According to r²SCAN+rVV10, the etch step (*Ge)(*Si)(*SiH)SiH + HCl(g) → (*Si)(*SiH)SiHCl + *GeH (HCl breaking the Si-Ge back bond; Ge in place of one of the site's Si neighbours) on Si(100)-(2×1), with one H on each dimer atom (1.18 nm² cell) has a zero-point correction to the activation barrier from the adsorbed state of -0.05 eV, a zero-point energy correction to the transition-state energy, relative to the separated reactants of -0.02 eV, a ZPE correction to E$_{ads}$ before reaction of 0.03 eV and a ZPE correction to the reaction energy (separated reactants → product) of 0.06 eV.